Simulation summary

| Compound | Space group | Method | Bader volume averaged over Mo sites [Å^3] | Bader volume averaged over Ni sites [Å^3] | Bader volume averaged over Rh sites [Å^3] | Bader volume averaged over Pt sites [Å^3] |
|---|---|---|---|---|---|---|
| MoNiRhPt | I-4m2 | r2SCAN | 12.6 | 10.8 | 14.5 | 16.8 |